Ca15Zn4BeO20 (space group P1, No. 1); r2SCANh; ρ_calc: 3.82 g/cm3
ZnHfTeO6 (space group P312); r2SCAN meta-GGA; r2SCAN electronic dielectric constant: 4.13
Ba5O4 (space group I4/m); r2SCAN meta-GGA; total magnetic moment per atom: 0.0 μB/atom
CaNiPt4 (space group P-6m2, No. 187); r2SCAN meta-GGA; ρ_calc: 14.00 g/cm3; energy above the convex hull of competing phases: 69 meV per atom; cohesive energy per atom: 5.43 eV per atom; density of states at the Fermi energy: 0.62 per eV per atom
BeScB3O7 (space group C2221, No. 20); HSE06 hybrid DFT; theoretical direct band gap: 6.34 eV; ρ_calc: 3.43 g/cm3; energy above the convex hull of competing phases: 36 meV per atom
Co5Pt4 (space group I4/mmm); r2SCAN meta-GGA; ρ_calc: 15.18 g/cm3; energy above the convex hull of competing phases: 21 meV per atom; cohesive energy per atom: 5.26 eV per atom; density of states at the Fermi energy: 0.66 per eV per atom
Ba4PbMo5O10F20 (space group P1); r2SCAN meta-GGA; bulk elastic modulus: 34 GPa
CaInN (space group Pmma), neutral N vacancy, N-rich; r2SCAN meta-GGA; defect formation enthalpy ΔH_f: -0.3 eV
Cs4RbBiNbO3 (space group Cmc21); r2SCAN+rVV10; ρ_calc: 4.12 g/cm3; energy above the convex hull of competing phases: 91 meV per atom; cohesive energy per atom: 3.75 eV per atom; density of states at the Fermi energy: 0.14 per eV per atom
LiSnP (space group R3m); r2SCAN+rVV10; volume per atom: 22 A^3/atom
MoGa6Al7Sb6As7N (space group R3, No. 146); HSE06 hybrid DFT; theoretical band gap: 0.8 eV
Cs5Sr2Ta2O8F3 (space group R-3m, No. 166); PBE0; theoretical direct band gap: 5.76 eV; ρ_calc: 4.53 g/cm3; energy above the convex hull of competing phases: -13 meV per atom